At the DFT (r2SCAN) level, Cu4CaGe (F-43m, #216) shows a heat of formation of -0.12 eV atom⁻¹.
At the DFT (r2SCAN) level, MoPd12In3 (P4/mmm) shows a heat of formation of -0.38 eV atom⁻¹.
According to DFT (r2SCAN), Sn5AlMn6Zr (P-6m2, #187) has a heat of formation of -0.17 eV atom⁻¹.
At the DFT (r2SCAN) level, Al3Sr2Si (Pmm2, #25) shows a heat of formation of -0.38 eV atom⁻¹.
According to r²SCAN+rVV10, CsRb2Br3 (Immm) has a heat of formation of -1.99 eV atom⁻¹.
According to r²SCAN+rVV10, Bi5In2Ba2 (P4/mmm, #123) has a heat of formation of -0.51 eV atom⁻¹.
According to DFT (r2SCAN), Pd2IrNb2 (Immm, #71) has a heat of formation of -0.46 eV atom⁻¹.
According to DFT (r2SCAN), La2PdInO6 (P21/c) has a heat of formation of -2.43 eV atom⁻¹.
At the r²SCAN+U level, Sc3MnO7 (P2_1, #4) shows a heat of formation of -3.11 eV atom⁻¹.
At the DFT (r2SCAN) level, NaRu(CO3)2 (R-3) shows a heat of formation of -1.45 eV atom⁻¹.
According to r²SCAN+rVV10, GaInCl3 (P2_1/c, #14) has a heat of formation of -1.18 eV atom⁻¹.
According to DFT (r2SCAN), Au3Pd3Zr (P6_3/m, #176) has a heat of formation of -0.43 eV atom⁻¹.
At the DFT (r2SCAN) level, CuRh4Ca2As3 (P-4m2, #115) shows a heat of formation of -0.77 eV atom⁻¹.
At the DFT (r2SCAN) level, Ga4CuNi (I4/mcm, #140) shows a heat of formation of -0.16 eV atom⁻¹.
At the DFT (r2SCAN) level, Ag2CeGe2 (I4/mmm, #139) shows a heat of formation of -0.45 eV atom⁻¹.
At the DFT (r2SCAN) level, Y2CoAs (Amm2) shows a heat of formation of -0.87 eV atom⁻¹.
At the DFT (r2SCAN) level, Au2Zn2In (P4/mbm) shows a heat of formation of -0.16 eV atom⁻¹.
According to r²SCAN+rVV10, C12H15Cl2NO4 (P-1) has a heat of formation of -0.32 eV atom⁻¹.
At the DFT (r2SCAN) level, Fe3CeB2 (Cmmm, #65) shows a heat of formation of -0.18 eV atom⁻¹.
At the r²SCAN+rVV10 level, ScNaCs2P2 (Ibam, #72) shows a heat of formation of -0.92 eV atom⁻¹.
At the DFT (r2SCAN) level, Au8Cu2Mg (C2/m, #12) shows a heat of formation of -0.16 eV atom⁻¹.
According to DFT (r2SCAN), Ta4Cr9 (R-3m) has a heat of formation of 0.15 eV atom⁻¹.
According to DFT (r2SCAN), InRh2Y5 (I4/mcm, #140) has a heat of formation of -0.67 eV atom⁻¹.
According to r²SCAN+rVV10, ScPdBiSe3 (P2_1/m, #11) has a heat of formation of -0.97 eV atom⁻¹.